{"compound": "monoclinic La4N2Se3", "space_group": "C2/m, no. 12", "method": "r2SCAN+rVV10", "conduction-band density-of-states effective mass [m_e]": 0.94, "effective density of states in the conduction band at 300 K [per cm³]": 2.3e+19, "E_CB2 − E_CB1 [eV]": 1.22, "hole effective mass mh* [m_e]": 1.6, "m*_DOS,h [m_e]": 3.9, "effective DOS Nv (T = 300 K) [per cm³]": 1.9e+20}
{"compound": "monoclinic Cu2CdSnTe3S", "space_group": "Cm, no. 8", "method": "r2SCAN+rVV10", "conduction-band density-of-states effective mass [m_e]": 0.23, "effective density of states in the conduction band at 300 K [per cm³]": 2.8e+18, "E_CB2 − E_CB1 [eV]": 1.54, "hole effective mass mh* [m_e]": 0.52, "m*_DOS,h [m_e]": 0.89, "effective DOS Nv (T = 300 K) [per cm³]": 2.1e+19}